Calculations on C$_{9}$H$_{10}$AgClN$_{6}$O$_{4}$ (space group P-1) with r2SCAN+rVV10 yield a main component V$_{zz}$ of the EFG tensor at Ag of -14.4 ×10²¹ V/m², an EFG asymmetry parameter η at the Ag site of 0.05, a main component V$_{zz}$ of the EFG tensor at Cl of -0.156 ×10²¹ V/m², an EFG asymmetry parameter η at the Cl site of 0.91, a magnitude of the Cl quadrupole coupling constant of 0.308 MHz and a highest Cl NQR frequency of 0.174 MHz.